Computed values

When a substitutional phosphorus impurity at the sulfur site (P_{S}) in ordered Mg0.5Cd0.5S (space group Pna21) is calculated with the study of a defect (r²SCAN+rVV10, against HSE06's band edges), the defect's formation energy in mid-gap, under the growth that favours it is 1.68 eV.